Measurements on BAs (F-43m) find a density of 5.22 g/cm³ (zincblende, 300 K). When cubic BAs in F-43m is calculated with r2SCAN, the volumetric mass density is 5.20 g/cm3, the signed distance to the hull of all other phases (positive above) is 19 meV atom⁻¹ and the cohesion energy is 4.63 eV per atom.
When MgHg2Se3 in No. 44 is calculated with AMSET without the carriers' screening of phonons (r2SCAN's bands fitted to HSE06's, with spin-orbit coupling), the n-type carrier mobility at 600 K computed with AMSET is 150 cm²/(V s), the AMSET-calculated power factor (PF) at 600 K, maximised over electron concentration is 3.0 μW/(cm K²), the thermoelectric power from AMSET for 10¹⁹ electrons/cm³ at 600 K is -124 uV/K, the peak dimensionless figure of merit for electron carriers at 600 K with an assumed phonon thermal conductivity κph is 0.15, the electron mobility μe at 600 K along the second-highest-mobility axis (AMSET) is 141 cm²/(V s) and the Fröhlich scattering rate for electrons in the pristine material at 600 K is 103.5 per ps.
When K5AgO2S in No. 123 is calculated with optB86b-vdW, the volumetric mass density is 2.48 g/cm3 and the signed distance to the hull of all other phases (positive above) is 19 meV atom⁻¹.
When the (2-1-16) surface plane of Mg2GaSbO6 in No. 146 is calculated with r2SCAN, the γ_surf is 1.63 J/m2.
We ran r2SCAN on the (010) surface plane of Hf3PdC in No. 63 and found that its work function Φ is 4.04 eV.
When Hg3BeTe4 in No. 215 (temperature: 300) is calculated with HSE06, the HSE06 lattice thermal conductivity κ_lat in the c direction at 300 K from the phonon Boltzmann equation is 1.46 W/(m K).
We ran r2SCAN, with independent particles on TaVCo4 in F-43m and found that its k_film(365 nm) is 3.43 and its film RI at 365 nm is 2.74.
We ran r2SCAN on the (2-1-12) surface plane of SrMnTeO6 in No. 149 and found that its γ_surf is 1.07 J/m2.
When the (201) surface plane of MnNi6Ge in No. 123 is calculated with r2SCAN, the γ_surf is 1.91 J/m2.
In experiments on CdSnP2 (I-42d), the thermal conductivity is 14 W/(m K) (chalcopyrite, 300 K). We ran Boltzmann equation in r2SCAN+rVV10 on chalcopyrite cadmium tin diphosphide and found that its wave-like tunneling fraction of the lattice thermal conductivity at 300 K from the Boltzmann transport equation with r2SCAN is 0.61 %, its κL,max/κL,min at 300 K (r2SCAN, BTE) is 1.02, its lattice thermal conductivity along the least conductive direction at 300 K (BTE, r2SCAN) is 16.57 W/(m K), its average phonon broadening relative to mode frequency at 300 K from the BTE with the r2SCAN functional is 0.48 % and its average κ_lat (r2SCAN+vdW, 300 K) is 16.7 W/(m K).
We ran DD-RSH-CAM with spin-orbit coupling on ZnGa4As4S in No. 160 and found that its computed bandgap energy is 1.50 eV.
When the (100) surface of SrCa2AlN3 in P21/c is calculated with r2SCAN, the γ_surf is 0.91 J/m2.
When ordered Cu2Se2.5S0.5 in No. 59 is calculated with isotropic Eliashberg theory in r2SCAN, the Tc (isotropic Migdal–Eliashberg) is 2.9 K.
We ran PBEsol, from the optical spectrum on Cr5SiB2 in I4/mcm (wavelength: 350, thickness: 10) and found that its plasma frequency of the Drude term is 3.79 eV.
When Fe15O16 in No. 1 is calculated with r2SCAN+U, the net spin moment is 0.13 μ_B/atom.
When Y4Ti3O12 in No. 2 is calculated with r2SCAN, the ion-clamped dielectric constant (r²SCAN) is 4.92.
When Li2IrGa in No. 216 is calculated with the Boltzmann equation for a metal (r2SCAN, scaled by Ziman's formula, with PBEsol's spin-orbit correction), the ρph(77 K) from Ziman's formula (r2SCAN, with any SOC correction) is 1.43 μΩ·cm.
We ran AMSET without the carriers' screening of phonons (r2SCAN's bands fitted to HSE06's, with spin-orbit coupling) on niningerite (magnesium sulphide) and found that its n-type carrier mobility at 600 K computed with AMSET is 23 cm²/(V s), its AMSET-calculated power factor (PF) at 600 K, maximised over electron concentration is 6.8 μW/(cm K²), its thermoelectric power from AMSET for 10¹⁹ electrons/cm³ at 600 K is -319 uV/K, its peak dimensionless figure of merit for electron carriers at 600 K with an assumed phonon thermal conductivity κph is 0.30, its electron mobility μe at 600 K along the second-highest-mobility axis (AMSET) is 23 cm²/(V s) and its Fröhlich scattering rate for electrons in the pristine material at 600 K is 209.6 per ps.
We ran the Boltzmann equation for a metal (on r2SCAN's electron-phonon coupling, with PBEsol's spin-orbit correction) on W3Si4 in No. 139 and found that its electron λ_mfp(300 K) is 16.8 nm, its phonon contribution to the electrical resistivity at 300 K is 23.63 μΩ·cm, its r2SCAN resistivity of a square wire of width 8 nm at 300 K, including any spin-orbit correction is 42.7 μΩ·cm, its Drude relaxation time at 300 K (r2SCAN, with any spin-orbit correction) is 31.9 fs, its maximum-to-minimum directional resistivity ratio from r2SCAN with any spin-orbit coupling correction is 1.48 and its lowest principal value of ρe-ph at 300 K from r2SCAN with any correction for spin-orbit interaction is 18.53 μΩ·cm.
When BeAl2Te4 in No. 82 (temperature: 300) is calculated with HSE06, the phonon thermal conductivity in the direction of highest conductivity at 300 K from HSE06 Boltzmann transport calculations is 9.55 W/(m K), the isotopically pure mean κL at 300 K (HSE06, BTE) is 10.29 W/(m K), the fraction of the scattering of heat-carrying phonons arising from four-phonon (4ph) processes in an HSE06 Boltzmann transport calculation at 300 K is 8.7 %, the Λ at κ_cum/κL = 0.5 (HSE06 phonon BTE, 300 K) is 86.7 nm, the phonon thermal conductivity along a at 300 K from the BTE with HSE06 force constants is 9.55 W/(m K) and the lattice thermal conductivity along the b axis at 300 K from the Boltzmann transport equation with HSE06 is 9.55 W/(m K).
Experiment gives PbSe (Fm-3m) a longitudinal speed of sound of 3220 m/s (NaCl type), a transverse speed of sound of 1.75 km/s (300 K, ultrasonic pulse-echo) and a Debye temperature of 138 K (200 K, calorimetric). When rock-salt PbSe in Fm-3m is calculated with r2SCAN, from the elastic constants, the polycrystalline longitudinal sound velocity is 3.36 km s⁻¹, the polycrystalline transverse sound velocity is 1.91 km s⁻¹ and the elastic Debye temperature is 198 K.
When GaAlSb2 in R3m is calculated with HSEsol (remark: without LO-TO splitting), the highest phonon wavenumber at q = 0 (without LO–TO splitting) is 329 cm⁻¹.
We ran r2SCAN+U on Mn3WO6 in R-3 and found that its shear elastic modulus is 49 GPa and its modulus of elasticity in tension is 133 GPa.
When Ba3ZnO4 in No. 167 (light: 250, lifetime: 1, gap: HSE06, bands: semilocal) is calculated with a photovoltaic cell's simulation (drift-diffusion, with HSE06's gap and AMSET on r2SCAN's bands), the power conversion efficiency under 250 nm laser illumination is 51.5 %, the open-circuit voltage under 250 nm laser illumination is 2.93 V, the short-circuit responsivity under a 250 nm laser is 197 mA/W and the fill factor under 250 nm laser illumination is 89 %.
When zinc-blende MgSe in F-43m is calculated with Boltzmann equation in r2SCAN+rVV10, the κL,max/κL,min at 300 K (r2SCAN, BTE) is 1.00, the lattice thermal conductivity along the least conductive direction at 300 K (BTE, r2SCAN) is 25.40 W/(m K), the mean phonon Γ/ω (r2SCAN+vdW, 300 K) is 0.7 % and the average lattice thermal conductivity at 300 K from the Boltzmann transport equation with r2SCAN is 25.40 W/(m K).
When GaSiO3 in P21 is calculated with r2SCAN, the atomic volume is 14.8 Å^3/atom.
We ran r2SCAN on CaYCuAs2 in No. 186 and found that its E_form is -1.27 eV per atom.
When Ba2ZnO3 in C2/c is calculated with r2SCANh, the computed Eg^dir is 4.29 eV, the volumetric mass density is 6.19 g/cm3 and the signed distance to the hull of all other phases (positive above) is -27 meV atom⁻¹.
We ran perturbation theory (r2SCAN) on BaIn2Te2S2 in No. 66 and found that its optical dielectric constant (AMSET input) is 5.9.
We ran r2SCAN+rVV10 on Zr7N8 in No. 2 and found that its polarization-dependent reflectance difference (633 nm) is 10 points, its average interband ε2 from 800 to 2500 nm is 20.3, its mean absorption cross section per unit volume of a small sphere in water at wavelengths from 700 to 1350 nm is 6.7 μm² per μm³ and its mean absorption cross section per unit volume of a small sphere in water at wavelengths from 400 to 700 nm is 33.2 μm² per μm³.
When BaIn2As2 in No. 194 is calculated with r2SCAN+rVV10, the incompressibility is 50 GPa.
We ran r2SCAN on InSbSe in No. 62 and found that its atomic volume is 30.8 Å^3/atom.